DFT (LDA) gives cubic In₃AlAs₄ in P4̄3m ([110], [001] shear strain component = +3%) a ΔE vs. the undeformed cell of 2.994 meV atom⁻¹ and a shear stress of 1.214 GPa.
rigid-ion Morse (force field) predicts that karrooite (MgTi2O5) in Cmcm (+2% biaxial strain in the (001) plane) has a ΔE vs. the undeformed cell of 9.519 meV atom⁻¹ and an average in-plane stress (tensile positive) of 6.327 GPa.
PET-OMAD-S (machine-learned potential) predicts that a two-dimensional crystal of Sn₂Ge₂P₂IBr (biaxial in-plane strain ε = +0.75%) has a ΔE vs. the undeformed cell of 0.630 meV atom⁻¹ and a mean normal membrane stress (tension positive) of 0.595 N/m.
LAK predicts that hexagonal diamond Si (under biaxial strain of -0.5% in the (101̄0) plane) has a ΔE vs. the undeformed cell of 0.777 meV atom⁻¹ and an average in-plane stress (tensile positive) of -1.202 GPa.